Within r2SCAN molecular dynamics, one impact of a neutral 15 eV He atom on W(100) without adsorbates (incident along the normal, on a line that passes 1.81 Å from W at the top and 1.89 Å from W at the top, slab at 0 K, depths below the host's highest atom, negative above it) (remark: one trajectory, not a mean) is found to have a projectile depth at 16.3 fs of 0.85 Å, a projectile depth at 19.9 fs of 1.40 Å, a projectile depth at 46.5 fs of 5.55 Å, a projectile depth at 56.4 fs of 5.71 Å, a projectile depth at 124.6 fs of 5.40 Å and a projectile depth at 195.7 fs of 5.62 Å.